Simulation summary

* m-HfO2, rhenium-for-hafnium substitution (ReHf), charge +2, spin 1/2, about C1 symmetry, nucleus: O with 1 Re at 1.86 Å and 2 Hf at 2.22 to 2.24 Å, 1.86 Å from the atom with the most spin: PBEsol on HSE06 geometries isotropic part of the ¹⁷O hyperfine tensor 1.55 MHz, axial component of the ¹⁷O hyperfine tensor, (A∥ − A_iso)/2 -8.92 MHz, ¹⁷O C_Q 4.08 MHz, Voronoi atomic spin population ρ 0.046 electrons
* theta-Al2O3, magnesium–hydrogen defect pair (Mg_{Al}–H_{i}), charge -1, spin 1/2, on the Al site with 6 O at a mean 1.93 Å, about C1 symmetry, nucleus: O with 1 H at 1.43 Å, 2 Al at 1.75 to 1.87 Å and 1 Mg at 2.06 Å, 1.43 Å from the atom with the most spin: HSE06 (remark: this charge is never the stable one) isotropic part of the ¹⁷O hyperfine tensor -174 MHz, axial component of the ¹⁷O hyperfine tensor, (A∥ − A_iso)/2 -35.0 MHz, ¹⁷O C_Q 2.58 MHz, quadrupole asymmetry parameter 0.36, Voronoi atomic spin population ρ 0.217 electrons, s-projected spin magnetization within the atom's PAW sphere 0.020 electrons